Calculated properties

DFT-r2SCAN gives Y3Pt2Ge3 (space group Cmcm) a volume of 20.4 Å³ per atom.
DFT-r2SCAN gives MnCu15Au4 (space group P4/mmm) a volume of 12.9 Å³ per atom.
DFT-r2SCAN gives Nb3V3Sn2 (space group R32) a volume of 17.1 Å³ per atom.
DFT-r2SCAN gives Cs4Np3Si4O17 (space group C2/m) a volume of 17.7 Å³ per atom.